DFT results

| Crystal | Space group | Case | Method | Remark | Result |
|---|---|---|---|---|---|
| HfSn$_4$SSe$_9$ | Cm | - | HSE06+D3 | - | mean interlayer distance 6.354 Å |
| Hf$_2$CN | Pmm2 | S substituting for N (SN) (site 3 of 4), site fraction 1/8 | vdW-DF2 | doubtful: it includes the strain energy of another functional's geometry | substitution energy E$_{sub}$ 2.32 eV |